Simulation summary

transition-state theory on ωB97M-V//r2SCAN+rVV10 with a CCSD(T) cluster correction gives the etch step (*O)3SiF + HF(g) + HF(g) → (*O)2SiF2 + *OH + HF(g) (HF breaking the Si-O back bond, with a second HF as the proton's relay) on hydroxylated (101) surface of α-cristobalite SiO2 with 4.9 single silanol groups nm⁻² (surface unit cell of 1.63 nm²) (remark: r2SCAN+rVV10 missed its lab check on barriers) a log10 of the kinetic constant in s⁻¹ for the adsorbed molecule passing over the barrier at 25 °C of -14.8, a log10 of the kinetic constant in s⁻¹ for the adsorbed molecule passing over the barrier at 250 °C of -3.3 and a log10 of the kinetic constant in s⁻¹ for the adsorbed molecule passing over the barrier at 600 °C of 2.7.
transition-state theory on HSE06-D3(BJ)//r2SCAN+rVV10 with a CCSD(T) cluster correction predicts that the etch step (*N)3Si(NH2) + HF(g) + NH3(g) → (*N)3SiF + NH3(g) + NH3(g) (HF replacing NH2, with NH3 as the proton's relay) on NH2/NH-terminated β-Si3N4(10-10) (4.5 NH2/nm², 4.5 NH/nm²) (1.32 nm² supercell) (remark: r2SCAN+rVV10 missed its lab check on barriers) has a log base 10 of the per-second reaction rate constant of the adsorbed species at 25 °C of 0.6, a log base 10 of the per-second reaction rate constant of the adsorbed species at 250 °C of 6.5 and a log base 10 of the per-second reaction rate constant of the adsorbed species at 600 °C of 9.7.
transition-state theory on HSE06-D3(BJ)//r2SCAN+rVV10 gives the etch step (*Ge)GeF3 → *GeF + GeF2(g) (GeF2 leaving; once the site has reacted with 2 HF) on H/Ge(110) at a coverage of one H on every top-layer Ge atom (1.36 nm² supercell) (remark: r2SCAN+rVV10 missed its lab check on barriers) a barrier-crossing rate constant at 25 °C, expressed as log10(k/s⁻¹) of -0.2, a barrier-crossing rate constant at 250 °C, expressed as log10(k/s⁻¹) of 5.6 and a barrier-crossing rate constant at 600 °C, expressed as log10(k/s⁻¹) of 8.7.
transition-state theory on RPBE//r2SCAN+rVV10 gives the reaction O-H* + O-Zn(OH)* → (O)2Zn* + H2O (condensation; following O-H* + ZnMe2 → O-ZnMe* + CH4 and then O-ZnMe* + H2O → O-Zn(OH)* + CH4; the grafted Zn is bonded to one O and two OH of the surface) on hydroxylated Al2O3(0001) of the α phase, with 15.3 bridging OH groups per nm² (1.37 nm² surface cell) (remark: not checked against measurements; the products lie above the transition state) a lg(k/s⁻¹) for passage through the transition state at 100 °C of -3.2, a lg(k/s⁻¹) for passage through the transition state at 200 °C of -0.1, a lg(k/s⁻¹) for passage through the transition state at 300 °C of 1.9 and a lg(k/s⁻¹) for passage through the transition state at 400 °C of 3.4.
transition-state theory on r2SCAN+rVV10 gives the reaction Si-H* + Mn(iPr-amd)2 → Si-Mn(iPr-amd)* + HiPr-amd (ligand exchange on a hydrogen-ended surface; iPr-amd = N,N'-diisopropylacetamidinato) on Si(100)-(2×1), with one H on each dimer atom (1.18 nm² cell) (remark: not checked against measurements; crowded by its periodic images; the products lie above the transition state) a log10[k(100 °C)/s⁻¹], starting from the adsorbed state of 6.5, a log10[k(200 °C)/s⁻¹], starting from the adsorbed state of 7.8, a log10[k(300 °C)/s⁻¹], starting from the adsorbed state of 8.7 and a log10[k(400 °C)/s⁻¹], starting from the adsorbed state of 9.3.